Task: estimate the DFT-r2SCAN result for a (110)-oriented surface of FePd₄ (space group No. 87) (4.3 Å film).
Answer: WF 4.73 eV

Task: estimate the DFT-HSE06 result for substitutional bromine on the tellurium site (site 4 of 4) in a sheet of ordered Zr₀.₅Ti₀.₅SeTe (1 in 12).
Answer: WF 4.87 eV

Task: estimate the HISS result for a (100)-oriented surface of Sc₃Mo₄ (space group No. 139) (4.8 Å film).
Answer: WF 3.38 eV

Task: estimate the r²SCAN+rVV10 result for the (10-10) surface of MgRh2 (space group P63/mmc) (8.8 Å film).
Answer: WF 4.21 eV

Q: What does DFT-HSE06 give for a (001)-oriented surface of NbCoGe (space group No. 62) (3.5 Å film)?
A: The WF is 4.02 eV.

Q: What does DFT-r2SCAN give for the (001) surface of YCo4Sn6 (space group I-42m) (13.9 Å film)?
A: The WF is 4.78 eV.

Q: What does TM give for a (001)-oriented surface of Ti₂Mo (space group No. 139) (14.1 Å film)?
A: The WF is 3.55 eV.

Task: estimate the vdW-DF-C09 result for a (101)-oriented surface of CaLaCo₄P₄ (space group No. 123) (3.5 Å film).
Answer: WF 4.44 eV

Task: estimate the DFT-r2SCAN result for a (110)-oriented surface of VWMoRu (space group No. 216) (10.8 Å film).
Answer: WF 4.82 eV

Task: estimate the DFT (LDA) result for the (11-20) surface of MgSc4PdCu2 (space group R-3m) (7.0 Å film).
Answer: WF 3.15 eV

Q: What does DFT-HSE06 give for the (010) surface of Y6As5Bi (space group C2/m) (6.2 Å film)?
A: The WF is 3.77 eV.

Q: What does DFT-PBEsol give for a (101̄0)-oriented surface of Ca₃PdAl₃Ge₂ (space group No. 189) (18.0 Å film)?
A: The WF is 3.04 eV.

Task: estimate the MS-B86bl result for a (100)-oriented surface of Mg₄PdAl (space group No. 97) (16.8 Å film).
Answer: WF 3.38 eV

Task: estimate the r²SCAN+SOC result for a (112̄0)-oriented surface of Mg₃Pd (space group No. 194) (11.5 Å film).
Answer: WF 3.87 eV

Task: estimate the HLE16 result for a (110)-oriented surface of TaRu₂In (space group No. 123) (9.0 Å film).
Answer: WF 4.90 eV

Task: estimate the mBEEF result for a (100)-oriented surface of Sc₅AsSe₅ (space group No. 12) (11.4 Å film).
Answer: WF 3.80 eV